DFT results

compound; space group; case; method; remark; result
4H-SiC; -; (Vac_Si + S_C) complex, ground-state structure at each charge state q; HSE06; "the spin is unsure; not checked against measurements"; "ΔEf (q = +1, EF = E_VBM) at a hydrostatic volume change ΔV/V0 = -1.5% 176 meV; ΔEf (q = +1, EF = E_VBM) at a hydrostatic volume change ΔV/V0 = +1.5% -185 meV; change in defect formation energy at -2% biaxial strain in the (001) plane for charge state +1, with the Fermi level at the VBM 415 meV; change in defect formation energy at +2% biaxial strain in the (001) plane for charge state +1, with the Fermi level at the VBM -353 meV; ΔE_form (-1% strain, uniaxial stress ∥ [100], q = +1, EF at VBM, most stable orientation) 124 meV; ΔE_form (+1% strain, uniaxial stress ∥ [100], q = +1, EF at VBM, most stable orientation) -77 meV"
ordered Hf0.5Zr0.5O2; Pc, #7; (Ti_Hf + N_O) complex, ordered phase of the alloy, minimum-energy defect configuration at each q; HSE06; not checked against measurements; "ΔEf (q = +3, EF = E_VBM) at a hydrostatic volume change ΔV/V0 = -1.5% 20 meV; ΔEf (q = +3, EF = E_VBM) at a hydrostatic volume change ΔV/V0 = +1.5% -44 meV; change in defect formation energy at -2% biaxial strain in the (001) plane for charge state +3, with the Fermi level at the VBM 9 meV; change in defect formation energy at +2% biaxial strain in the (001) plane for charge state +3, with the Fermi level at the VBM -105 meV; ΔEf (q = +3, EF = E_VBM) at -1% strain under uniaxial stress along [100] 24 meV; ΔEf (q = +3, EF = E_VBM) at +1% strain under uniaxial stress along [100] -27 meV"
hexagonal La2O3; P-3m1; Hf on La's site next to N on O's site, in its lowest form at each charge; HSE06; "the supercell may bias an open shell's anisotropy; not checked against measurements"; "ΔEf (q = -1, EF = E_VBM) at a hydrostatic volume change ΔV/V0 = -1.5% -26 meV; ΔEf (q = -1, EF = E_VBM) at a hydrostatic volume change ΔV/V0 = +1.5% 5 meV; change in defect formation energy at -2% biaxial strain in the (001) plane for charge state -1, with the Fermi level at the VBM -63 meV; change in defect formation energy at +2% biaxial strain in the (001) plane for charge state -1, with the Fermi level at the VBM -109 meV; ΔE_form (-1% strain, uniaxial stress ∥ [100], q = -1, EF at VBM, most stable orientation) -70 meV; ΔE_form (+1% strain, uniaxial stress ∥ [100], q = -1, EF at VBM, most stable orientation) -87 meV"
HfO2; Pca21, #29; (H_i + Sr_Hf) complex, ground-state structure at each charge state q; HSE06; not checked against measurements; "ΔEf (q = -3, EF = E_VBM) at a hydrostatic volume change ΔV/V0 = -1.5% 368 meV; ΔEf (q = -3, EF = E_VBM) at a hydrostatic volume change ΔV/V0 = +1.5% -346 meV; change in defect formation energy at -2% biaxial strain in the (001) plane for charge state -3, with the Fermi level at the VBM 358 meV; change in defect formation energy at +2% biaxial strain in the (001) plane for charge state -3, with the Fermi level at the VBM -418 meV; ΔEf (q = -3, EF = E_VBM) at -1% strain under uniaxial stress along [100] 20 meV; ΔEf (q = -3, EF = E_VBM) at +1% strain under uniaxial stress along [100] -23 meV"
CuAu-I ordered In0.5Ga0.5As; -; Pd_Ga defect, ordered phase of the alloy, minimum-energy defect configuration at each q; HSE06; "the spin is unsure; not checked against measurements"; "hydrostatic strain-induced shift in formation energy for charge state q = 0 at ΔV/V = -1.5% -19 meV; hydrostatic strain-induced shift in formation energy for charge state q = 0 at ΔV/V = +1.5% 18 meV; strain-induced shift in formation energy under -2% in-plane biaxial strain on (001), charge state q = 0 165 meV; strain-induced shift in formation energy under +2% in-plane biaxial strain on (001), charge state q = 0 -154 meV; change in defect formation energy at -1% strain under uniaxial stress along [100] of the tetragonal cell for charge state 0, most favorable orientation 2 meV; change in defect formation energy at +1% strain under uniaxial stress along [100] of the tetragonal cell for charge state 0, most favorable orientation -72 meV"
zircon-type HfSiO4; -; (H_i + Y_Hf) complex, ground-state structure at each charge state q; HSE06; "the pair may not be bound; not checked against measurements"; "ΔEf (q = -2, EF = E_VBM) at a hydrostatic volume change ΔV/V0 = -1.5% 262 meV; ΔEf (q = -2, EF = E_VBM) at a hydrostatic volume change ΔV/V0 = +1.5% -266 meV; change in defect formation energy at -2% biaxial strain in the (001) plane for charge state -2, with the Fermi level at the VBM 335 meV; change in defect formation energy at +2% biaxial strain in the (001) plane for charge state -2, with the Fermi level at the VBM -337 meV; ΔE_form (-1% strain, uniaxial stress ∥ [100], q = -2, EF at VBM, most stable orientation) 48 meV; ΔE_form (+1% strain, uniaxial stress ∥ [100], q = -2, EF at VBM, most stable orientation) -108 meV"
β-Si3N4; -; (Ge_Si + C_Si) complex, ground-state structure at each charge state q; HSE06; not checked against measurements; "ΔEf (q = -2, EF = E_VBM) at a hydrostatic volume change ΔV/V0 = -1.5% 54 meV; ΔEf (q = -2, EF = E_VBM) at a hydrostatic volume change ΔV/V0 = +1.5% -64 meV; change in defect formation energy at -2% biaxial strain in the (001) plane for charge state -2, with the Fermi level at the VBM -113 meV; change in defect formation energy at +2% biaxial strain in the (001) plane for charge state -2, with the Fermi level at the VBM 7 meV; ΔE_form (-1% strain, uniaxial stress ∥ [100], q = -2, EF at VBM, most stable orientation) -44 meV; ΔE_form (+1% strain, uniaxial stress ∥ [100], q = -2, EF at VBM, most stable orientation) -16 meV"
wurtzite BeO; -; (Vac_Be + B_Be) complex, ground-state structure at each charge state q; HSE06; not checked against measurements; "hydrostatic strain-induced shift in formation energy for charge state q = 0 at ΔV/V = -1.5% -6 meV; hydrostatic strain-induced shift in formation energy for charge state q = 0 at ΔV/V = +1.5% -3 meV; strain-induced shift in formation energy under -2% in-plane biaxial strain on (001), charge state q = 0 41 meV; strain-induced shift in formation energy under +2% in-plane biaxial strain on (001), charge state q = 0 -104 meV; formation energy at -1% strain under [100] uniaxial stress relative to the unstrained crystal, charge state 0, energetically most favourable orientation 10 meV; formation energy at +1% strain under [100] uniaxial stress relative to the unstrained crystal, charge state 0, energetically most favourable orientation -18 meV"
wurtzite GaN; P63mc; Li on Ga's site next to Si on Ga's site, in its lowest form at each charge; HSE06; not checked against measurements; "ΔEf (q = +1, EF = E_VBM) at a hydrostatic volume change ΔV/V0 = -1.5% -45 meV; ΔEf (q = +1, EF = E_VBM) at a hydrostatic volume change ΔV/V0 = +1.5% 33 meV; change in defect formation energy at -2% biaxial strain in the (001) plane for charge state +1, with the Fermi level at the VBM -6 meV; change in defect formation energy at +2% biaxial strain in the (001) plane for charge state +1, with the Fermi level at the VBM 61 meV; ΔE_form (-1% strain, uniaxial stress ∥ [100], q = +1, EF at VBM, most stable orientation) 13 meV; ΔE_form (+1% strain, uniaxial stress ∥ [100], q = +1, EF at VBM, most stable orientation) -6 meV"
CaF2; Fm-3m, #225; (Vac_F + Vac_F) complex, ground-state structure at each charge state q; HSE06; "a doubtful electronic state; not checked against measurements"; "hydrostatic strain-induced shift in formation energy for charge state q = 0 at ΔV/V = -1.5% 19 meV; hydrostatic strain-induced shift in formation energy for charge state q = 0 at ΔV/V = +1.5% -24 meV; formation energy shift for q = 0 under -2% in-plane biaxial strain on (001), energetically preferred orientation -5 meV; formation energy shift for q = 0 under +2% in-plane biaxial strain on (001), energetically preferred orientation -112 meV; formation energy at -1% strain under [110] uniaxial stress relative to the unstrained crystal, charge state 0, energetically most favourable orientation 2 meV; formation energy at +1% strain under [110] uniaxial stress relative to the unstrained crystal, charge state 0, energetically most favourable orientation -20 meV"
α-quartz GeO2; -; (Y_Ge + Al_Ge) complex, ground-state structure at each charge state q; HSE06; "the supercell may bias an open shell's anisotropy; not checked against measurements"; "ΔEf (q = -1, EF = E_VBM) at a hydrostatic volume change ΔV/V0 = -1.5% 97 meV; ΔEf (q = -1, EF = E_VBM) at a hydrostatic volume change ΔV/V0 = +1.5% -103 meV; change in defect formation energy at -2% biaxial strain in the (001) plane for charge state -1, with the Fermi level at the VBM 177 meV; change in defect formation energy at +2% biaxial strain in the (001) plane for charge state -1, with the Fermi level at the VBM -248 meV; ΔE_form (-1% strain, uniaxial stress ∥ [100], q = -1, EF at VBM, most stable orientation) 8 meV; ΔE_form (+1% strain, uniaxial stress ∥ [100], q = -1, EF at VBM, most stable orientation) -75 meV"
zircon-type ZrSiO4; -; (Vac_O + Al_Si) complex, ground-state structure at each charge state q; HSE06; "the supercell may bias an open shell's anisotropy; not checked against measurements"; "hydrostatic strain-induced shift in formation energy for charge state q = 0 at ΔV/V = -1.5% 30 meV; hydrostatic strain-induced shift in formation energy for charge state q = 0 at ΔV/V = +1.5% -41 meV; strain-induced shift in formation energy under -2% in-plane biaxial strain on (001), charge state q = 0 -38 meV; strain-induced shift in formation energy under +2% in-plane biaxial strain on (001), charge state q = 0 -10 meV; formation energy at -1% strain under [100] uniaxial stress relative to the unstrained crystal, charge state 0, energetically most favourable orientation -11 meV; formation energy at +1% strain under [100] uniaxial stress relative to the unstrained crystal, charge state 0, energetically most favourable orientation -11 meV"
zinc-blende GaAs; F-43m; Ga on As's site next to interstitial H, in its lowest form at each charge; HSE06; -; "ΔEf (q = -1, EF = E_VBM) at a hydrostatic volume change ΔV/V0 = -1.5% 77 meV; ΔEf (q = -1, EF = E_VBM) at a hydrostatic volume change ΔV/V0 = +1.5% -82 meV; change in defect formation energy at -2% biaxial strain in the (001) plane, most favorable orientation, charge state -1, Fermi level at the VBM 20 meV; change in defect formation energy at +2% biaxial strain in the (001) plane, most favorable orientation, charge state -1, Fermi level at the VBM -275 meV; ΔE_form (-1% strain, uniaxial stress ∥ [110], q = -1, EF at VBM, most stable orientation) -35 meV; ΔE_form (+1% strain, uniaxial stress ∥ [110], q = -1, EF at VBM, most stable orientation) -69 meV"
sinoite (Si2N2O); -; (C_N + B_Si) complex, ground-state structure at each charge state q; HSE06; "the supercell may bias an open shell's anisotropy; not checked against measurements"; "ΔEf (q = -1, EF = E_VBM) at a hydrostatic volume change ΔV/V0 = -1.5% -18 meV; ΔEf (q = -1, EF = E_VBM) at a hydrostatic volume change ΔV/V0 = +1.5% 29 meV; change in defect formation energy at -2% biaxial strain in the (001) plane for charge state -1, with the Fermi level at the VBM -59 meV; change in defect formation energy at +2% biaxial strain in the (001) plane for charge state -1, with the Fermi level at the VBM 130 meV; ΔEf (q = -1, EF = E_VBM) at -1% strain under uniaxial stress along [100] -20 meV; ΔEf (q = -1, EF = E_VBM) at +1% strain under uniaxial stress along [100] 18 meV"
C; Fd-3m, #227; (S_C + S_C) complex, ground-state structure at each charge state q; HSE06; -; "ΔEf (q = +1, EF = E_VBM) at a hydrostatic volume change ΔV/V0 = -1.5% 676 meV; ΔEf (q = +1, EF = E_VBM) at a hydrostatic volume change ΔV/V0 = +1.5% -660 meV; change in defect formation energy at -2% biaxial strain in the (001) plane, most favorable orientation, charge state +1, Fermi level at the VBM 1505 meV; change in defect formation energy at +2% biaxial strain in the (001) plane, most favorable orientation, charge state +1, Fermi level at the VBM -1642 meV; ΔE_form (-1% strain, uniaxial stress ∥ [110], q = +1, EF at VBM, most stable orientation) 323 meV; ΔE_form (+1% strain, uniaxial stress ∥ [110], q = +1, EF at VBM, most stable orientation) -615 meV"
cubic BAs; -; (Vac_B + Be_B) complex, ground-state structure at each charge state q; HSE06; "the spin is unsure; it may have changed its form; not checked against measurements"; "hydrostatic strain-induced shift in formation energy for charge state q = 0 at ΔV/V = -1.5% 30 meV; formation energy shift for q = 0 under -2% in-plane biaxial strain on (001), energetically preferred orientation -495 meV; formation energy shift for q = 0 under +2% in-plane biaxial strain on (001), energetically preferred orientation -318 meV"
cubic Sc2O3; Ia-3, #206; (Zr_Sc + F_O) complex, ground-state structure at each charge state q; HSE06; "the supercell may bias an open shell's anisotropy; not checked against measurements"; "ΔEf (q = +1, EF = E_VBM) at a hydrostatic volume change ΔV/V0 = -1.5% 89 meV; ΔEf (q = +1, EF = E_VBM) at a hydrostatic volume change ΔV/V0 = +1.5% -88 meV; change in defect formation energy at -2% biaxial strain in the (001) plane, most favorable orientation, charge state +1, Fermi level at the VBM 190 meV; change in defect formation energy at +2% biaxial strain in the (001) plane, most favorable orientation, charge state +1, Fermi level at the VBM -56 meV; ΔE_form (-1% strain, uniaxial stress ∥ [110], q = +1, EF at VBM, most stable orientation) 27 meV; ΔE_form (+1% strain, uniaxial stress ∥ [110], q = +1, EF at VBM, most stable orientation) -21 meV"
monoclinic ZrO2; P21/c, #14; (Ta_Zr + Sr_Zr) complex, ground-state structure at each charge state q; HSE06; "the supercell may bias an open shell's anisotropy; not checked against measurements"; "ΔEf (q = -2, EF = E_VBM) at a hydrostatic volume change ΔV/V0 = -1.5% 202 meV; ΔEf (q = -2, EF = E_VBM) at a hydrostatic volume change ΔV/V0 = +1.5% -187 meV; change in defect formation energy at -2% biaxial strain in the (001) plane for charge state -2, with the Fermi level at the VBM 581 meV; change in defect formation energy at +2% biaxial strain in the (001) plane for charge state -2, with the Fermi level at the VBM -504 meV; ΔEf (q = -2, EF = E_VBM) at -1% strain under uniaxial stress along [100] 131 meV; ΔEf (q = -2, EF = E_VBM) at +1% strain under uniaxial stress along [100] -136 meV"
diamond-cubic Ge; -; Se_Ge defect, ground-state structure at each charge state q; HSE06; -; "ΔEf (q = +2, EF = E_VBM) at a hydrostatic volume change ΔV/V0 = -1.5% 64 meV; ΔEf (q = +2, EF = E_VBM) at a hydrostatic volume change ΔV/V0 = +1.5% -62 meV; change in defect formation energy at -2% biaxial strain in the (001) plane for charge state +2, with the Fermi level at the VBM 300 meV; change in defect formation energy at +2% biaxial strain in the (001) plane for charge state +2, with the Fermi level at the VBM 235 meV; ΔEf (q = +2, EF = E_VBM) at -1% strain under uniaxial stress along [110] 161 meV; ΔEf (q = +2, EF = E_VBM) at +1% strain under uniaxial stress along [110] 59 meV"
zincblende ZnSe; -; (H_i + Vac_Se) complex, ground-state structure at each charge state q; HSE06; not checked against measurements; "ΔEf (q = +1, EF = E_VBM) at a hydrostatic volume change ΔV/V0 = -1.5% 7 meV; ΔEf (q = +1, EF = E_VBM) at a hydrostatic volume change ΔV/V0 = +1.5% -15 meV; change in defect formation energy at -2% biaxial strain in the (001) plane, most favorable orientation, charge state +1, Fermi level at the VBM -33 meV; change in defect formation energy at +2% biaxial strain in the (001) plane, most favorable orientation, charge state +1, Fermi level at the VBM 28 meV; ΔE_form (-1% strain, uniaxial stress ∥ [110], q = +1, EF at VBM, most stable orientation) -11 meV; ΔE_form (+1% strain, uniaxial stress ∥ [110], q = +1, EF at VBM, most stable orientation) 3 meV"
α-quartz SiO2; -; (Na_i + Ga_Si) complex, ground-state structure at each charge state q; HSE06; "the supercell may bias an open shell's anisotropy; not checked against measurements"; "ΔEf (q = +1, EF = E_VBM) at a hydrostatic volume change ΔV/V0 = -1.5% 65 meV; ΔEf (q = +1, EF = E_VBM) at a hydrostatic volume change ΔV/V0 = +1.5% -56 meV; change in defect formation energy at -2% biaxial strain in the (001) plane for charge state +1, with the Fermi level at the VBM 183 meV; ΔE_form (-1% strain, uniaxial stress ∥ [100], q = +1, EF at VBM, most stable orientation) -2 meV; ΔE_form (+1% strain, uniaxial stress ∥ [100], q = +1, EF at VBM, most stable orientation) -57 meV"
rutile SnO2; P42/mnm; N on O's site next to Ta on Sn's site, in its lowest form at each charge; HSE06; "the pair may not be bound; the supercell may bias an open shell's anisotropy; not checked against measurements"; "ΔEf (q = +1, EF = E_VBM) at a hydrostatic volume change ΔV/V0 = -1.5% 22 meV; ΔEf (q = +1, EF = E_VBM) at a hydrostatic volume change ΔV/V0 = +1.5% -21 meV; change in defect formation energy at -2% biaxial strain in the (001) plane for charge state +1, with the Fermi level at the VBM 92 meV; change in defect formation energy at +2% biaxial strain in the (001) plane for charge state +1, with the Fermi level at the VBM -88 meV; ΔEf (q = +1, EF = E_VBM) at -1% strain under uniaxial stress along [100] 6 meV; ΔEf (q = +1, EF = E_VBM) at +1% strain under uniaxial stress along [100] -12 meV"
cubic Y2O3; -; (H_i + Hf_Y) complex, ground-state structure at each charge state q; HSE06; not checked against measurements; "hydrostatic strain-induced shift in formation energy for charge state q = 0 at ΔV/V = -1.5% -68 meV; hydrostatic strain-induced shift in formation energy for charge state q = 0 at ΔV/V = +1.5% 66 meV; formation energy shift for q = 0 under -2% in-plane biaxial strain on (001), energetically preferred orientation -80 meV; formation energy shift for q = 0 under +2% in-plane biaxial strain on (001), energetically preferred orientation 97 meV; formation energy at -1% strain under [110] uniaxial stress relative to the unstrained crystal, charge state 0, energetically most favourable orientation -40 meV; formation energy at +1% strain under [110] uniaxial stress relative to the unstrained crystal, charge state 0, energetically most favourable orientation -2 meV"
zincblende InP; -; (Vac_In + S_P) complex, ground-state structure at each charge state q; HSE06; -; "ΔEf (q = -2, EF = E_VBM) at a hydrostatic volume change ΔV/V0 = -1.5% -132 meV; ΔEf (q = -2, EF = E_VBM) at a hydrostatic volume change ΔV/V0 = +1.5% 105 meV; change in defect formation energy at -2% biaxial strain in the (001) plane, most favorable orientation, charge state -2, Fermi level at the VBM -340 meV; change in defect formation energy at +2% biaxial strain in the (001) plane, most favorable orientation, charge state -2, Fermi level at the VBM -150 meV; ΔE_form (-1% strain, uniaxial stress ∥ [110], q = -2, EF at VBM, most stable orientation) -149 meV; ΔE_form (+1% strain, uniaxial stress ∥ [110], q = -2, EF at VBM, most stable orientation) -38 meV"
rocksalt TiC; -; Nb_Ti defect; PBEsol; not checked against measurements; "hydrostatic strain-induced shift in formation energy at ΔV/V = -1.5% 64 meV; hydrostatic strain-induced shift in formation energy at ΔV/V = +1.5% -60 meV; formation energy shift under -2% in-plane biaxial strain on (001) 152 meV; formation energy shift under +2% in-plane biaxial strain on (001) -106 meV; formation energy change ΔE_form (uniaxial stress ∥ [100], -1% strain) 29 meV; formation energy change ΔE_form (uniaxial stress ∥ [100], +1% strain) -24 meV"
BN; F-43m; Si on B's site next to a vacancy of B, in its lowest form at each charge; HSE06; not checked against measurements; "ΔEf (q = -1, EF = E_VBM) at a hydrostatic volume change ΔV/V0 = -1.5% 306 meV; ΔEf (q = -1, EF = E_VBM) at a hydrostatic volume change ΔV/V0 = +1.5% -310 meV; change in defect formation energy at -2% biaxial strain in the (001) plane, most favorable orientation, charge state -1, Fermi level at the VBM 368 meV; change in defect formation energy at +2% biaxial strain in the (001) plane, most favorable orientation, charge state -1, Fermi level at the VBM -923 meV; ΔE_form (-1% strain, uniaxial stress ∥ [110], q = -1, EF at VBM, most stable orientation) 12 meV; ΔE_form (+1% strain, uniaxial stress ∥ [110], q = -1, EF at VBM, most stable orientation) -248 meV"
α-Al2O3; R-3c; Ga on Al's site next to a vacancy of O, in its lowest form at each charge; HSE06; "the supercell may bias an open shell's anisotropy; not checked against measurements"; "ΔEf (q = -1, EF = E_VBM) at a hydrostatic volume change ΔV/V0 = -1.5% 146 meV; ΔEf (q = -1, EF = E_VBM) at a hydrostatic volume change ΔV/V0 = +1.5% -155 meV; change in defect formation energy at -2% biaxial strain in the (001) plane for charge state -1, with the Fermi level at the VBM -2 meV; change in defect formation energy at +2% biaxial strain in the (001) plane for charge state -1, with the Fermi level at the VBM -432 meV; ΔE_form (-1% strain, uniaxial stress ∥ [100], q = -1, EF at VBM, most stable orientation) -63 meV; ΔE_form (+1% strain, uniaxial stress ∥ [100], q = -1, EF at VBM, most stable orientation) -120 meV"